DFT results

crystal & symmetry & system & method & result \\
\hline
tetragonal La₂SnGe₂ & P4/mbm & La_Sn[0], 30-atom simulation cell & r²SCAN & density of states within about 0.4 eV of the Fermi level 0.497 states/eV per atom \\
tetragonal CuRh₂O₄ & I4₁/amd & Se_O, 1/16 substitution & r²SCAN & density of states within about 0.4 eV of the Fermi level 0.659 states/eV per atom; spin polarisation near the Fermi level -38.11 %; net spin moment of the cell 3.885 μB; largest spin moment on one atom 0.407 μB \\
trigonal Pd₂Si & P31m & Cu_Pd (4-fold site), 1/18 substitution & HSEsol & density of states within about 0.4 eV of the Fermi level 0.137 states/eV per atom \\
cubic W₄AlSe₈ & F4̄3m & - & MGGAC & density of states within about 0.4 eV of the Fermi level 0.570 states/eV per atom \\